First-principles data

HgMnF6 (R-3, #148), neutral interstitial F, 32-atom host supercell, chemical potentials taken from the elemental phases | DFT-PBEsol | defect formation energy 1.0 eV
Zr5TiC6 (C2/m) | vdW-DF-C09 | density of states within about 0.4 eV of the Fermi level 0.163 states/eV per atom
Ta3MoC2 (P3m1), neutral Ta vacancy (site 2 of 3), 24-atom cell | DFT (r2SCAN) | mean outward shift of the defect site's first shell of neighbours 0.008 Å | largest shift of a host atom 0.094 Å
Mg3Zn5S5Te3 (P3m1, #156), Ga substitutional on Zn (site 5 of 5), 1-in-15 replacement | hybrid DFT (HSE06) (remark: doubtful: the cell isn't fully relaxed) | computed widest gap near the Fermi level 0.930 eV | computed gap between filled and empty levels 0.181 eV | net spin moment of the cell 1 μB | largest spin moment on one atom 0.224 μB